- Pca2₁ HfO2 with 3.12% Ca on cation sites, compensated by vacancies on 1.56% of O sites, (111) film, -3% biaxial strain, Hf31CaO63 SQS cell, homogeneous polarization switching via Pbcm with O crossing the cation planes: DFT (PBEsol) (remark: the same calculation in r2SCAN+rVV10 missed its lab check; real films switch at far lower fields) E_c (intrinsic, max. path slope, forward) 17.2 MV/cm, theoretical intrinsic coercivity from the steepest slope of the polarization-reversal path, backward 21.6 MV/cm
- sublimation of 1/2 mol of solid W2Br8S2 to give 1 mol of gaseous WBr4S, P21/c molecular crystal with 2 formula units in the primitive unit cell: rev-vdW-DF2 (remark: this method missed its lab check on differences between like compounds) ZPE correction to the sublimation energy -1.7 kJ/mol
- an isolated pair of neutral Nb and I atoms, lowest electronic state found, relative to the separate atoms: scalar-relativistic Hartree-Fock (remark: not checked against measurements) interatomic potential energy U(r) at r = 2.4 Å -1.456 eV
- gallium nitride (GaN) (P63mc, hexagonal), magnesium interstitial at an a-type edge dislocation threading along [0001], Burgers vector 1/3⟨11-20⟩, line along [0001], glide plane (1-100), core structure: 5/7 ring, one defect per 10.4 Å of line: HSE06 on r2SCAN geometries (remark: the same calculation in r2SCAN missed its lab check in Si; the core shifts or is rebuilt, so it depends on the defects' spacing) binding energy to the dislocation (positive = attractive) at a Fermi level 1.6 eV above the VBM 3.99 eV, binding energy to the dislocation (positive = attractive) at a Fermi level 2.8 eV above the VBM 6.94 eV
- V2AlC (P63/mmc), slip by 1/3[11-20] on (0001), between atomic planes 2.16 Å apart: RPBE on r2SCAN geometries (remark: not checked against measurements) unstable stacking energy, atoms relaxed laterally as well as along the fault normal 927 mJ/m²
- (100)-(2×1) Si0.5Ge0.5 with one F on each dimer atom, etch step (*Si)SiF3 → *SiF + SiF2(g) (SiF2 leaving; once the site has reacted with 2 F2), starting site geometry: one Si bound to F (1.56 Å), F (1.59 Å), F (1.60 Å) and Si (2.34 Å), cell area: 1.22 nm²: r2SCAN+rVV10 (remark: one random arrangement of the alloy) Si-F distance of the newly formed bond in the product 1.61 angstrom
- dipolar dissociation (DD) channel e⁻ + ZrClBr2 → Br⁻ + [ZrClBr]⁺ + e⁻ (gas phase): PBE0-D3(BJ)//ωB97X-D3(BJ) (remark: not checked against measurements) minimum energy thermochemically required for the reaction at 0 K 8.46 eV
- dissociative electron attachment to gas-phase Co(CO)2(NO) producing Co(CO)(NO)⁻ and CO: B2GP-PLYP-D3(BJ)//ωB97X-D3(BJ) (remark: not checked against measurements) minimum energy thermochemically required for the reaction at 0 K 0.10 eV
- oxidative attack of aqueous HO2⁻ on the Ge–H bond of Ge(OH)3-H, reactants plus 3 explicit H2O, etchant conc. 1 M, multistep oxidative route: ωB97M-V/C-PCM//B3LYP-D4 (remark: this method missed its lab check; the change with temperature is unreliable; probably too high, as this functional overestimates saddles with a long O-O bond; ωB97M-V's barriers for Ge and SiGe are far above those from measured etch rates) log10 of the per-bond transition state theory rate in s⁻¹ at 80 °C in 1 M etchant -1.3
- amorphous SiO2 with a monoclinic HfO2(001) overlayer, O atom (bonded to 2 Hf at 2.03 to 2.07 Å and 1 La at 2.27 Å; bonded to the added La; 2.0 Å into the monoclinic HfO2 from the interface) at an O vacancy with 2 La in place of 2 Hf beside it (charge -2; 1.0 Å into the monoclinic HfO2 from the interface) in a stack: PBEsol ΔSCF on HSE06 geometries (remark: atoms' shifts narrowly missed their lab check; one small model of the interface; includes a wider rearrangement of the stack) O 1s core-level shift relative to the same atom in the defect-free structure -0.62 eV, initial-state component of the O 1s CLS vs. the same atom in the defect-free cell -0.56 eV, final-state term of ΔE_B(O 1s) relative to the same atom in the defect-free model -0.06 eV
- bulk HfF4 (C2/c), etch reaction HfF4(s) + THF(g) → HfF4(THF)(g): ωB97M-V//r2SCAN+rVV10 (remark: only r2SCAN+rVV10 has a lab check's verdict) overall reaction energy, normalized per atom removed 1.68 eV
- amorphous In-Ga-Zn oxide (In:Ga:Zn = 1:4:1), O atom (bonded to 2 In and 2 Ga; 3.68 Å from the defect) at an O vacancy holding one H (charge -1; as H on metal; the missing O was bonded to 1 In and 2 Ga; nearest metals Ga at 1.4 Å, In at 1.9 Å, Ga at 2.1 Å, In at 3.4 Å and Ga at 3.5 Å): r2SCAN meta-GGA (remark: not checked against measurements; a learned potential made the glass; metals trap two of the electrons, and in HSE06 such forms are almost never as stable as charge +1; without the cell's charged background, about 0.2 eV higher per unit of positive charge; with the core hole its sign may differ) initial-state O 1s binding energy relative to the average for oxygen in the defect-free film 0.04 eV, initial-state chemical shift of the O 1s XPS binding energy from the same atom's defect-free value -0.31 eV
- (11-24)[1-100] symmetric tilt grain boundary in AlB2-type TiB2: PBEsol + Landauer transport (remark: the same calculation in r2SCAN missed its lab check on pure metals' clean boundaries; a lower structure may exist) ASR (area-specific resistance) 5.55 fΩ m², 1 − T̄ (T̄ = mean electron transmission probability) 62.9 %, area-normalised Landauer conductance, G/A 0.1135 ×10¹⁵ S/m²
- amorphous HfO2 with 6.7 OH per nm², reaction O-H* + Hf(MeCp)2Me2 → O-Hf(MeCp)Me2* + MeCpH (Hf(MeCp)2Me2 = dimethylbis(methylcyclopentadienyl)hafnium) at a full inhibitor layer of butanethiol (bound by BuSH + OH* → C4H9S* + H2O; 3.3 per nm²), less one molecule per cell,, 1.19 nm² cell: rev-vdW-DF2//r2SCAN+rVV10 (remark: not checked against measurements; an unconfirmed saddle; one patch of a glass that a learned potential made) E_TS − E(separated reactants) 0.58 eV, E_TS − E_IS, with the adsorbed state as initial state (IS) 1.41 eV, ΔE‡ shift of the TS level by the inhibitor (inhibited − uninhibited, best site on each) 0.45 eV
- Ti2AlC (P63/mmc, hexagonal), Co substitutional on Al: PBEsol on r2SCAN geometries (remark: not checked against measurements) solution energy of Co relative to bulk Co and bulk Al 2.08 eV
- anatase titanium dioxide (I41/amd, tetragonal), complex of a H interstitial and an Al substitutional on Ti, energetically preferred configuration in each charge state: DD-r2SCAN (remark: not checked against measurements) relaxation volume in charge state 0 -1.9 Å3, formation energy sensitivity to equibiaxial tensile strain in the (001) plane for the defect with charge 0, ∂E_form/∂ε -3 meV/%, minimum ∂E_form/∂ε over orientations, uniaxial tension along [100] with lateral relaxation, charge state 0 -9 meV/%, strain sensitivity of the defect formation energy under [100] uniaxial tensile stress, signed maximum over orientations (q = 0) 6 meV/%